Task: estimate the rev-vdW-DF2 result for the reaction H$_{2}$* → 2 H* on Al-terminated Al$_{3}$Ta(110) precovered with 6.5 I per nm² (cell cross-section 1.4 nm^2) (remark: the layer has a lower arrangement that the search missed; the layer rearranges into a higher form than its reference, and a lower one may exist; the saddle is mainly another motion than the bond's breaking).
Answer: H–H separation in the transition state of the bond undergoing scission 0.79 angstrom, absolute value of the transition-state imaginary frequency, frozen slab 309 cm-1, net QTAIM charge on the adsorbate in the transition state -0.09 e and zero-point vibrational energy correction to the forward reaction barrier 0.03 eV

Task: estimate the rev-vdW-DF2 result for the reaction H2* → 2 H* on Rh(111) precovered with 7.9 NH per nm² (1.01 nm² cell) (remark: the layer rearranges into a higher form than its reference, and a lower one may exist).
Answer: H–H separation in the transition state of the bond undergoing scission 0.96 angstrom, absolute value of the transition-state imaginary frequency, frozen slab 137 cm-1, net QTAIM charge on the adsorbate in the transition state -0.04 e and zero-point vibrational energy correction to the forward reaction barrier -0.01 eV

Q: What does rev-vdW-DF2 give for the reaction H2* + I* → HI* + H* on Si-terminated ZrSi2(021) (axes c < a < b)?
A: The H–H separation in the transition state of the bond undergoing scission is 0.99 angstrom, the d(H–I) at the transition state for the incipient bond is 1.95 angstrom, the absolute value of the transition-state imaginary frequency, frozen slab is 61 cm-1, the net QTAIM charge on the adsorbate in the transition state is -0.55 e and the zero-point vibrational energy correction to the forward reaction barrier is -0.11 eV.